LDA predicts that a (100) film of MgAg2Cu (about 10 Å thick ({110} on the underlying tetragonal axes)) has a mean density of states in a window of roughly ±0.2 eV centred on EF of 0.357 states/eV per atom. r²SCAN+SOC gives tetragonal Ta3Ge2 (space group P4/mbm) a mean density of states in a window of roughly ±0.2 eV centred on EF of 0.501 states/eV per atom. r²SCAN predicts that a thin (11-20)-oriented layer of Y3C2 (thickness of about 7 Å, with substitution of the outermost Y by Lu) has a mean density of states in a window of roughly ±0.2 eV centred on EF of 0.361 states/eV per atom. PBEsol predicts that the (10-10) facet of trigonal LiTl2TiCl6 (space group P-3m1) (17.8 Å thick) has a mean density of states in a window of roughly ±0.2 eV centred on EF of 0.607 states/eV per atom, an electron spin polarization in an energy window around EF of 100 % and a largest local magnetic moment (spin contribution) of 0.825 Bohr magnetons. r²SCAN+rVV10 gives the (001) facet of monoclinic Ta2NiGe (space group P21/m) (13.1 Å thick) a mean density of states in a window of roughly ±0.2 eV centred on EF of 0.677 states/eV per atom. HSE06 gives the (10-10) facet of hexagonal Zr3Au3Cu2 (space group P-62m) (17.8 Å thick) a mean density of states in a window of roughly ±0.2 eV centred on EF of 0.686 states/eV per atom. HSEsol gives the (11-20) facet of trigonal AuAg4In (space group P3m1) (8.9 Å thick) (remark: doubtful) a mean density of states in a window of roughly ±0.2 eV centred on EF of 0.313 states/eV per atom. r²SCAN+D3(BJ)-ATM predicts that tetragonal Sc2O (space group I41/amd) has a mean density of states in a window of roughly ±0.2 eV centred on EF of 0.574 states/eV per atom. PBEsol gives hexagonal Y2SnC (space group P63/mmc) a mean density of states in a window of roughly ±0.2 eV centred on EF of 0.399 states/eV per atom. optB88-vdW gives the (100) surface of BaSrGe3 (space group Cmcm) (9.7 Å film) a mean density of states in a window of roughly ±0.2 eV centred on EF of 0.462 states/eV per atom. GAM gives the (11-20) facet of trigonal Ge3Si2C (space group P3m1) (5.5 Å thick) a mean density of states in a window of roughly ±0.2 eV centred on EF of 0.253 states/eV per atom. rVV10 predicts that the (101) facet of tetragonal CaY2Au3 (space group P4/mmm) (10.1 Å thick) has a mean density of states in a window of roughly ±0.2 eV centred on EF of 0.781 states/eV per atom. vdW-DF-cx predicts that a (010) film of Au5Cu (about 8 Å thick ({11-20} on the underlying hexagonal axes)) has a mean density of states in a window of roughly ±0.2 eV centred on EF of 0.326 states/eV per atom. PBEsol predicts that the (100) facet of tetragonal ZrCuSi2 (space group P4/nmm) (5.5 Å thick) has a mean density of states in a window of roughly ±0.2 eV centred on EF of 0.545 states/eV per atom. HSE06 predicts that the (110) surface of Ta3Mo3C4 (space group P4mm) (4.4 Å film) has a mean density of states in a window of roughly ±0.2 eV centred on EF of 0.273 states/eV per atom. LDA gives Cs2VCl4Br2 (space group I4/mmm) a mean density of states in a window of roughly ±0.2 eV centred on EF of 0.830 states/eV per atom, an electron spin polarization in an energy window around EF of 100 % and a largest local magnetic moment (spin contribution) of 0.914 Bohr magnetons. MS-PBEl gives the (001) facet of tetragonal Hf8Al (space group I4/mmm) (6.4 Å thick) a mean density of states in a window of roughly ±0.2 eV centred on EF of 1.067 states/eV per atom. LDA predicts that orthorhombic Ag5Cu4 (space group Fmm2) has a mean density of states in a window of roughly ±0.2 eV centred on EF of 0.260 states/eV per atom. HSE12s predicts that the (100) facet of orthorhombic YCo2AlC (space group Cmcm) (7.6 Å thick) has a mean density of states in a window of roughly ±0.2 eV centred on EF of 0.468 states/eV per atom. r²SCAN+SOC predicts that the (110) facet of orthorhombic SrSn4 (space group Cmcm) (18.3 Å thick) (remark: doubtful) has a mean density of states in a window of roughly ±0.2 eV centred on EF of 0.468 states/eV per atom. BEEF-vdW gives the (10-10) facet of trigonal Zr2CuZn6 (space group P-3m1) (9.3 Å thick) a mean density of states in a window of roughly ±0.2 eV centred on EF of 0.624 states/eV per atom. TASK predicts that the (11-20) facet of rhombohedral KRhF6 (space group R-3m) (11.3 Å thick) has a mean density of states in a window of roughly ±0.2 eV centred on EF of 0.863 states/eV per atom, an electron spin polarization in an energy window around EF of -100 % and a largest local magnetic moment (spin contribution) of 1.302 Bohr magnetons. HSE06 predicts that the (001) facet of orthorhombic BaCuSnSb (space group Cmcm) (12.0 Å thick) has a mean density of states in a window of roughly ±0.2 eV centred on EF of 0.356 states/eV per atom. r²SCAN predicts that a thin (001)-oriented layer of CaNiIn2 (~8 Å thick) has a mean density of states in a window of roughly ±0.2 eV centred on EF of 0.689 states/eV per atom. HSE06 gives the (001) surface of MgAgF4 (space group P21/c) (13.5 Å film) a mean density of states in a window of roughly ±0.2 eV centred on EF of 0.292 states/eV per atom. r²SCAN predicts that tetragonal ZrTa2Al4 (space group I4/mmm) has a mean density of states in a window of roughly ±0.2 eV centred on EF of 0.293 states/eV per atom. PBEsol predicts that the (001) facet of orthorhombic Nb6Mo5Mn (space group Immm) (13.4 Å thick) has a mean density of states in a window of roughly ±0.2 eV centred on EF of 0.821 states/eV per atom. r²SCAN+SOC predicts that hexagonal MgLaCu (space group P-62m) has a mean density of states in a window of roughly ±0.2 eV centred on EF of 0.832 states/eV per atom. PBEsol predicts that a thin (100)-oriented layer of Co3PtNi2 (approximately 11 Å thick, indexed in the ordered unit cell, with Pd on the outermost Ni sites) has a mean density of states in a window of roughly ±0.2 eV centred on EF of 1.093 states/eV per atom, an electron spin polarization in an energy window around EF of -66.68 % and a largest local magnetic moment (spin contribution) of 1.936 Bohr magnetons. r²SCAN gives the (110) surface of Ti4AuZn (space group P4/mmm) (4.2 Å film) a mean density of states in a window of roughly ±0.2 eV centred on EF of 1.502 states/eV per atom. r²SCAN gives the (110) facet of tetragonal Y4HfN5 (space group I4/m) (21.3 Å thick) a mean density of states in a window of roughly ±0.2 eV centred on EF of 0.204 states/eV per atom. LDA gives orthorhombic VCr5 (space group Cmmm) a mean density of states in a window of roughly ±0.2 eV centred on EF of 0.581 states/eV per atom.